Simulation summary

Task: estimate the PET-MAD-S 1.6 (machine-learned potential) result for a 2D slab of Mo4SSeTe6 (both in-plane lattice constants changed by -3%).
Answer: E$_{strain}$ 19.54 meV/atom and average in-plane stress (tensile positive) -6.188 N/m

Q: What does MACE-MPA-0 (machine-learned potential) give for rock-salt HfC in Fm-3m (-1% uniaxial strain along [001])?
A: The E$_{strain}$ is 2.075 meV/atom and the uniaxial normal stress (compression negative) is -5.371 GPa.

Q: What does MACE-MPA-0 (machine-learned potential) give for the tungsten vanadium oxide WVO$_{4}$ in Cmmm (uniaxial [100] strain of +2.4%, laterally clamped) (remark: doubtful: it relaxed to a cell whose proportions differ from the given one's by over 8%)?
A: The E$_{strain}$ is 7.967 meV/atom and the uniaxial normal stress (compression negative) is 9.026 GPa.

Task: estimate the PBEsol result for Ga$_{2}$Al$_{4}$As$_{3}$Sb$_{3}$ in Cm ((100) biaxial strain, ε = +0.75%).
Answer: E$_{strain}$ 0.794 meV/atom and mean biaxial stress (tension positive) 0.680 GPa